Simulation summary

Task: estimate the DFT (PBEsol) result for Y5SbP4 in Immm.
Answer: ΔHf -1.5 eV/atom